Be12Pt (I4/mmm): calculated and measured properties

Lattice constant a
- calculated, DFT (PBE): 7.244 Å
- experiment: 7.237 Å (ThMn12 type)

Lattice constant c
- calculated, DFT (PBE): 4.184 Å
- experiment: 4.252 Å (ThMn12 type)

Density
- calculated, r2SCAN+rVV10: 4.62 g/cm³
- calculated, DFT (PBE): 4.587 g/cm³
- calculated, r2SCAN meta-GGA: 4.61 g/cm³
- experiment: 4.521 g/cm³ (X-ray density)